Computed values

r2SCAN+U run on CaCrP2O7 (space group P-1) finished: electron effective mass at 16° from the a axis = 1.5 mₑ, effective electron mass along a direction 24° from [010] = 2.0 mₑ, electron effective mass along a direction 3° from the reciprocal axis c* = 35 mₑ
r2SCAN run on O5 S2 Sm2 Ti2 (space group I4/mmm, #139) finished: conduction-band effective mass parallel to the ab plane = 0.61 mₑ
r2SCAN run on Rb2MoO3(SeO3) (space group Pnma) finished: electron effective mass along [100] = 1.5 mₑ, effective electron mass in the b direction = 6.6 mₑ, me*[001] = 8.5 mₑ
r2SCAN+U+rVV10 run on Br6 Hg1 Mn1 Tl2 (space group P-1, #2) finished: electron effective mass at 9° from [011] = 0.56 mₑ, electron effective mass at 8° from [110] = 0.66 mₑ, electron effective mass at 7° from [101] = 1.1 mₑ
r2SCAN+rVV10 run on Ba1 Cl6 Na1 Y1 (space group P-31c, #163) finished: conduction-band effective mass parallel to the ab plane = 3.4 mₑ, me*[001] = 5.6 mₑ
r2SCAN+U run on Ca4 Mn3 O10 (space group Pbca, #61) finished: electron effective mass along [100] = 0.35 mₑ, effective electron mass in the b direction = 0.37 mₑ
r2SCAN run on F2 Na1 O2 Sb1 (space group P2_1/c, #14) finished: effective electron mass at 4° to the c direction = 0.51 mₑ, effective electron mass in the b direction = 0.54 mₑ, me* at 4° from the (100) plane normal = 0.86 mₑ
r2SCAN+U+rVV10 run on K2Ni(CO3)2·4H2O (space group P2_1/c, #14) finished: electron effective mass at 7° from the a axis = 19 mₑ
r2SCAN run on B1 La1 O3 (space group Ama2, #40) finished: effective electron mass in the b direction = 1.2 mₑ, me*[001] = 1.3 mₑ, electron effective mass along [100] = 1.6 mₑ
r2SCAN+rVV10 run on FrK2Ag3P2 (space group R-3m) finished: conduction-band effective mass parallel to the ab plane = 0.24 mₑ, me*[001] = 0.41 mₑ
r2SCAN run on Ba9 Ge4 O1 (space group I4/m, #87) finished: conduction-band effective mass parallel to the ab plane = 0.33 mₑ, me*[001] = 0.36 mₑ
r2SCAN+U run on As1 Ca2 Mn1 O6 (space group P2_1/m, #11) finished: effective electron mass in the b direction = 0.72 mₑ, electron effective mass at 6° from [101] = 1.3 mₑ, electron effective mass at 7° from [10−1] = 2.4 mₑ
r2SCAN+rVV10 run on Au1 Po2 Rb1 (space group P4/mbm, #127) finished: conduction-band effective mass parallel to the ab plane = 1.5 mₑ, me*[001] = 0.23 mₑ
r2SCAN run on Cl1 F5 Np2 (space group Immm, #71) finished: electron effective mass along [100] = 32 mₑ
r2SCAN run on K2Al2As2O7 (space group P-3m1) finished: conduction-band effective mass parallel to the ab plane = 1.1 mₑ, me*[001] = 0.94 mₑ
r2SCAN+rVV10 run on C6H11Cl5OZr (space group P-1, #2) finished: electron effective mass at 8° from [1−10] = 3.6 mₑ, electron effective mass at 21° from the a axis = 15 mₑ